We ran MACE-MPA-0 (machine-learned potential) on Mg2HgZnO4 (P4mm) (P4mm order with 57% unlike pairs) and found that its total energy with respect to the P4mm configuration with 29% unlike-atom pairs is -0.763 meV atom⁻¹.